DFT results

Q: What does rev-vdW-DF2 give for solid Ag2(C10H19N2)2 (C10H19N2 has SMILES CC(C)(C)N=C1CCC(C)(C)[N-]1) (molecular crystal, space group P21/c, Z = 2 in the primitive cell)?
A: The mean Ag-N bond length is 2.099 Å, the mean bridged Ag-Ag distance is 2.680 Å, the shortest intermolecular C-H contact is 2.80 Å, the shortest intermolecular H-H contact is 2.23 Å, the shortest intermolecular N-H contact is 2.82 Å and the shortest intermolecular Ag-C contact is 3.70 Å.

Q: What does HISS give for a regular Si-O bond near the interface of amorphous SiO2 on amorphous InGaZnO4 (0.4 Å into the amorphous InGaZnO4 from interface 1, total charge 0, reaction: among the atoms of Si-O + a free H atom, a step that breaks In-O, In-O and Zn-O and forms In-O, Zn-O, Zn-O and O-H) (remark: one path at one site in one model; a more direct path may be much lower; not checked against measurements)?
A: The energy of the transition state relative to the neutral site alone and a free H atom is 0.80 eV.

Task: estimate the r²SCAN-D4//ωB97X-D3(BJ) result for gaseous MoOCl(NEt2) (name: chloro(diethylamido)oxomolybdenum) (remark: the singlet is spin-contaminated, so the true gap may differ much; a ground state's spin is unsure).
Answer: electronic energy of the singlet relative to the triplet 0.06 eV

Task: estimate the rev-vdW-DF2 result for an ordered monolayer of the carboxylic acid C19H38O2 (R-COOH → RCOO* + H*, R = octadecyl, H* on a surface anion) on uncoated Cu₂O(111) substrate (4.84 × 10¹⁴ molecules/cm², 3 per cell) (remark: not checked against measurements; a non-stoichiometric surface may be more stable; not every molecule is bonded to the surface; protons moved, so the layer isn't quite the equation's product; includes a rearrangement of the surface).
Answer: reaction energy per molecule (from the uncoated surface and the gas, negative if favourable) -2.75 eV and reaction energy per area (from the uncoated surface and the gas, negative if favourable) -13.3 eV/nm²

Q: What does r²SCAN molecular dynamics give for a struck Si lattice atom in Si (No. 227) (individual trajectory, 144-atom cell, T = 0 K, struck atom bound to 4 Si atoms and given 15.7 eV of kinetic energy, directed about 3° from [221] and 19° from the direction of a bonding partner, Si atom 2.2 Å forward along the recoil axis at a lateral offset of 0.8 Å)?
A: The kinetic energy of the struck atom (at 37.65 fs) is 1.77 eV, the kinetic energy of the struck atom (at 55.36 fs) is 0.87 eV and the kinetic energy of the struck atom (at 86.27 fs) is 0.02 eV.

Task: estimate the DFT-HSE06 result for Ge replacing Zr in HfZrO₄ (No. 2) (atomically ordered alloy, each species in equilibrium with its pure elemental phase) (remark: a hybrid suits this metal reservoir poorly; not checked against measurements).
Answer: formation energy with Fermi level in mid gap 7.06 eV, most stable charge with Fermi level in mid gap 0.00 e, formation energy with Fermi level at valence band top (charge +2) 5.17 eV, formation energy with Fermi level at valence band top (charge 0) 7.06 eV and formation energy with Fermi level at valence band top (charge -2) 14.68 eV

Task: estimate the ωB97X-D3(BJ) result for gaseous Ga(OMe)2⁺ (singlet, cation of: dimethoxogallium).
Answer: Ga-O distance (center to ligand) 1.691 Å and O-Ga-O angle 171 degrees

Q: What does r²SCAN on HSE06 geometries give for Cl on C's site next to a vacancy of C in 4H-SiC (P63mc) (4H polytype, charge +2, spin 1/2, on the quasi-cubic site of C and the quasi-cubic site of C, about C1 symmetry, nucleus: Cl with 3 Si at 2.23 to 2.29 Å, part of the defect, 3.59 Å from the atom with the most spin) (remark: the isotropic part lacks core polarization; in a test radical the isotropic part was over 25% off the all-electron value)?
A: The isotropic ³⁵Cl hyperfine coupling a is -7.92 MHz and the axial ³⁵Cl hyperfine coupling b (A∥ = a + 2b) is -0.46 MHz.

Q: What does r²SCAN+rVV10 give for 6-atom titanium cluster on the (100) surface of copper (minimum-energy surface-parallel geometry) (remark: its magnetic state differs between methods)?
A: The shortest Ti-Ti distance within the cluster is 2.52 Å, the shortest distance to a surface Cu atom is 2.50 Å, the net Bader charge on the cluster is 3.75 e, the net Hirshfeld spin moment on the cluster is 8.8 μB and the adhesion energy against the free cluster frozen in this shape (positive if bound) is 15.44 eV.

Task: estimate the r²SCAN+rVV10 result for the 6-cation-layer rutile (P42/mnm) TiO₂(101) slab in vacuum (2×1 lateral supercell (A = 50 Å²), top and bottom surfaces each carrying 7 H₂O) (remark: not checked against measurements; some molecules are loosely bound and turn easily; sensitive to the arrangement of H; the k-mesh can miss a band edge).
Answer: ionisation energy (face with the higher vacuum level) 6.94 eV, ionisation energy (face with the lower vacuum level) 6.82 eV, electron affinity (face with the higher vacuum level) 4.56 eV, electron affinity (face with the lower vacuum level) 4.43 eV and theoretical band gap (counting any surface states) 2.4 eV

Q: What does B2GP-PLYP-D3(BJ)//ωB97X-D3(BJ) give for gaseous SiCpH3 (name: (cyclopentadienyl)silane) (remark: not checked against measurements)?
A: The vertical ionization energy is 8.51 eV and the adiabatic ionization energy is 8.17 eV.

Task: estimate the DFT-HSE06 result for Ba₃Hg₁₀In (No. 71) (structure optimized with r2SCAN, axes chosen so that c > b > a).
Answer: ballistic conductance per area (across the (111) plane) 0.290 ×10¹⁵ S/m²